Computed values

Formula & Space group & System & Method & Remark & Result & experiment \\
\hline
Ta5Al3B & P63/mcm & - & DFT-r2SCAN & - & crystallographic density D_x 11.80 g/cm^3; formation energy with respect to competing phases -4 meV per atom; cohesive energy (E_coh) 6.75 eV atom⁻¹; electronic density of states at the Fermi level N(E_F) 0.24 per eV per atom & - \\
RbSrNb2O6 & P4/mmm, tetragonal & (101) surface plane & r2SCAN+rVV10 & - & surface energy per unit area 1.4 J/m2 & - \\
Fe2Co3 & I4/mmm, tetragonal & (103) surface plane & DFT-r2SCAN & - & surface energy per unit area 2.9 J/m2 & - \\
Ag2SiTe2Se & Cmc2_1, orthorhombic & - & DFT-r2SCAN & - & crystallographic density D_x 5.63 g/cm^3; formation energy with respect to competing phases 62 meV per atom; cohesive energy (E_coh) 3.06 eV atom⁻¹ & - \\
BaLaGaO4 & P2_12_12_1, orthorhombic & (103) surface plane & DFT-r2SCAN & with the H2O split & ΔE_ads(H2O) at a metal/metalloid cation site -2.57 eV & - \\
ordered Mg0.25Cd0.25Zn0.5S & I-42m, tetragonal & - & DFT-r2SCAN & - & enthalpy of formation -1.1 eV atom⁻¹ & - \\
lanthanum hafnium oxide (La2Hf2O7) & P2_1, monoclinic & - & DFT-HSE06 & - & computed bandgap energy 6.0 eV & La2Hf2O7 (Fd-3m): band gap 5.6 eV (film, photoconductivity) \\
AgCuHgSnTe4 & I-4, tetragonal & H interstitial & a hydrogen-like model (on r2SCAN's band mass) & a hydrogen-like estimate & position of the defect's donor level below E_CBM 0.01 eV; ionization energy of the deepest defect level, measured from the nearer band edge 0.01 eV & - \\
CaMoN2 & P63/mmc & - & DFT-r2SCAN & - & enthalpy of formation -1.1 eV atom⁻¹ & - \\
NaAg7Cd16Ga8S32 & Cm, monoclinic & (100) surface plane & DFT-r2SCAN & - & surface energy per unit area 0.4 J/m2 & - \\
La23FeAl72 & P-6m2, hexagonal & - & DFT-r2SCAN & - & volume 22 Å³ per atom & - \\
Mn2Co3Ga & Cmmm, orthorhombic & (010) surface plane & DFT-r2SCAN & - & WF 4.6 eV & - \\
YRh3Sb & I4mm, tetragonal & - & DFT-r2SCAN & - & crystallographic density D_x 9.08 g/cm^3; formation energy with respect to competing phases 85 meV per atom; cohesive energy (E_coh) 5.20 eV atom⁻¹; electronic density of states at the Fermi level N(E_F) 0.59 per eV per atom & - \\
murdochite-type Mg6MnO8 & - & - & r2SCAN+U+rVV10 & - & net spin moment 0.0 Bohr magnetons per atom & - \\
SbAsSe3 & P21/c & - & r2SCAN+D4 & - & E_exf 18.1 meV/Å²; isolated-layer ionization energy IE (work function if metallic) 5.595 eV; net sheet magnetisation of a free-standing layer 0 μB per nm²; computed offset of the lowest direct gap above the band gap E_g in a free-standing single layer 0.18 eV; computed E_g(monolayer) − E_g(bulk) 0.58 eV & - \\
K16ZrSi7Se8S16 & Cm, monoclinic & - & r2SCAN+rVV10 & - & enthalpy of formation -1.3 eV atom⁻¹ & - \\
Hf4CoGa & P4/mcc, tetragonal & - & DFT-r2SCAN & - & computed bandgap energy 0.0 eV & - \\
Ta3In & Pm-3n, cubic & - & DFT-r2SCAN & - & crystallographic density D_x 14.68 g/cm^3; formation energy with respect to competing phases 84 meV per atom; electronic density of states at the Fermi level N(E_F) 1.59 per eV per atom & - \\
Nb3N & Pnma, orthorhombic & O interstitial & DFT-r2SCAN & - & binding energy of a single interstitial O atom 3.07 eV; ΔV on adding one O atom 7.8 Å³; total magnetic moment of the cell with one extra O atom relative to the pristine cell 0.00 μ_B & - \\
Gd7LuMo12O48 & Cm & - & DFT-HSE06 & - & computed E_g^SOC 5.02 eV & - \\
Hg12Be3Se15S & P1, triclinic & no spin & r2SCAN+rVV10 & - & enthalpy of formation -0.3 eV atom⁻¹ & - \\
Hg2CdSe3 & Cc, monoclinic & - & r2SCAN+rVV10 & - & incompressibility 53 GPa & - \\
NdHf2F11 & Ibam, orthorhombic & - & DFT-r2SCAN & - & enthalpy of formation -4.2 eV atom⁻¹ & - \\
K2TeO4 & I4/mmm & - & DFT-r2SCAN & - & shear modulus G 44 GPa; Young's modulus E 110 GPa & - \\